Compound	Symmetry	System	Theory	Remark	Result
Y,W-codoped polar orthorhombic ZrO2 (Pca2₁) with 12.5% Y and 6.25% W on the cation sites	-	unstressed, a single quasi-random Zr26Y4W2O64 supercell, uniform P reversal in which polar and spacer layers trade places	HSE06 on r²SCAN+rVV10 geometries	not checked against measurements	ferroelectric switching energy barrier 15.3 meV per formula unit
bcc Mo(001)/N (6.7 atoms/nm²)/bcc Mo(001) interface	-	stack order bottom → top, close-packed rows ∥	DFT (PBEsol)	the same calculation in r2SCAN missed its lab check; an idealized interface	minimum work of separation 4.51 J/m^2
hydroxylated (-111) face of monoclinic-phase ZrO2 bearing 4.5 bridging OH groups per square nanometer	-	C atom (bonded to 4 C) of intact adsorbed dicobalt hexacarbonyl tert-butylacetylene, areal coverage of 0.75 per square nanometer	r²SCAN on r²SCAN+rVV10 geometries	at best metastable, as a reacted form is lower; less sure, as electrons probably drifted into a level that the hole pulls down	QTAIM charge of C in the presence of the core hole, including the hole's charge -0.98 e; Bader electron gain ΔN of the adsorbate in response to core ionization (overestimates the transferred charge) 0.07
Si2W	I4/mmm	He_{i} migration	r2SCAN meta-GGA	not checked against measurements	3D migration energy barrier E_m without zero-point correction 1.44 eV; 3D migration energy barrier E_m with zero-point correction 1.42 eV